Computed values

Formula; Symmetry; Case; Theory; Remark; Electronic DOS in a window of about ±0.4 eV centered on the Fermi energy [states/eV per atom]
Fe5Ti4Zr; P4/mmm; neutral Ti_Zr, 40-atom cell; PBEsol; doubtful; 0.563
C2Hf3N5Nb4; P1; O_N (site 3 of 5), 1 in 10; HSE06; doubtful: the cells may differ in a second way, such as a distortion that only some of them made, so their differences needn't come from the stated change; 0.209